r²SCAN+rVV10 run on α-cristobalite SiO2(101) with 4.9 single silanols per nm², band of the bend of OH bonded to Si (mixed with the Si-O stretch of OH bonded to Si; motion of the slab's own bonds; one mode per cell) at the reacting site before the step O-H* + Ir(MeCp)(chd) → O-Ir(chd)* + MeCpH (chd = 1,3-cyclohexadiene), 1.6 nm² cell (remark: not checked against measurements) finished: infrared intensity (per cell, field normal to the surface) = 0.7 km/mol